| Compound | Symmetry | System | Method | Result |
|---|---|---|---|---|
| Fe2Ru2CuGa7 | C2 | double counting: fixed, bands: r2scan, kelvin: 600 | r2SCAN+DMFT at 600 K with a fixed double counting, paramagnetic | theoretical paramagnetic-phase band gap from dynamical mean-field theory 0.0 eV; largest long-lived local moment along one axis in paramagnetic DMFT 1.00 μB; largest single-axis instantaneous local moment from dynamical mean-field theory 1.98 μB |
| AuIn2Bi | P-3m1 | - | r2SCAN+rVV10 | formation energy from the elements -0.19 eV atom⁻¹ |